DFT results

## triclinic AuGaS₄Ti (space group P-1)
r2SCAN+rVV10 results
magnetic moment: 0.0 μB per atom

## orthorhombic LaNbSn₂ (space group Cmcm)
r2SCAN results
magnetic moment: 0.1 μB per atom

## trigonal C₂O₄Ti₉ (space group P-3c1)
r2SCAN results
magnetic moment: 0.0 μB per atom

## tetragonal AlBLiN₄P (space group I-4)
r2SCAN results
magnetic moment: 0.0 μB per atom

## rhombohedral Ba₄O₁₂Tc₃ (space group R-3m)
PBEsol results
magnetic moment: 0.0 μB per atom

## orthorhombic ordered Sr₀.₅Ca₀.₅S (space group Pmmn)
r2SCAN results
magnetic moment: 0.0 μB per atom

## triclinic CaO₅UZn (space group P-1)
r2SCAN results
magnetic moment: 0.0 μB per atom

## rhombohedral Cl₃CuSn (space group R-3c)
rev-vdW-DF2 results
magnetic moment: 0.0 μB per atom

## Ba3Al2Ir2O12 (space group Pn-3m)
r2SCAN results
magnetic moment: 0.0 μB per atom

## tetragonal AgMoO₅Sc (space group P-4)
r2SCAN results
magnetic moment: 0.0 μB per atom

## monoclinic FeO₅ScTa (space group P2₁/c)
r2SCAN+U results
magnetic moment: 0.0 μB per atom

## triclinic InO₃Ru (space group P-1)
r2SCAN results
remark: the magnetic order is undecided
magnetic moment: 0.2 μB per atom